Simulation summary

We ran DFT-PBEsol on the (1 0 0) face of RbAuS$_{2}$ (Cmcm) (11.4-Å-thick slab) and found that its EA is 3.8 eV.

When a (11-20) film of Ga4BP4Sb (about 8 Å thick (on the ordered crystal's own axes), with As for the outermost P) is calculated with MS-PBEl, the EA is 4.1 eV.

When the (11$\bar{2}$0) face of ordered Cd$_{0.5}$Hg$_{0.5}$S$_{0.5}$Se$_{0.5}$ (P3m1) (10.6-Å-thick slab) is calculated with DFT-PBEsol, the EA is 4.6 eV.

In experiments on ZnTe (F-43m), the electron affinity is 3.5 eV (approximate value). We ran DFT (r2SCAN) on the (11-20) surface of ZnTe (P6422) (9.2 Å film) and found that its EA is 4.1 eV.

We ran rVV10 on an isolated sheet of PdTeO$_{3}$ (P2$_{1}$/m) (2-layer) and found that its EA is 3.9 eV.

We ran EV93 on the (11$\bar{2}$0) face of YInSe$_{2}$ (R3m) (8.1-Å-thick slab) and found that its EA is 2.5 eV.

When an isolated sheet of ordered GaSe$_{0.5}$S$_{0.5}$ is calculated with DFT (r2SCAN), the EA is 3.6 eV.

When an isolated sheet of GaSe$_{2}$ (P$\bar{1}$) (4-layer) is calculated with rVV10, the EA is 4.6 eV.

We ran PBEsol+D3(BJ) on the (1 0 0) face of MgAl$_{2}$GeN$_{4}$ (I$\bar{4}$2m) (11.3-Å-thick slab) and found that its EA is 5.9 eV.

We ran WC on the (0001) face of NiSnO$_{3}$ (R$\bar{3}$) (9.2-Å-thick slab) and found that its EA is 5.4 eV.

When the (110) surface of LiCl (F-43m) (7.7 Å film) is calculated with hybrid DFT (HSE06), the EA is 1.4 eV.

We ran DFT (r2SCAN) on the (11$\bar{2}$0) face of TlMnAsI$_{6}$ (P312) (11.0-Å-thick slab) and found that its EA is 4.2 eV.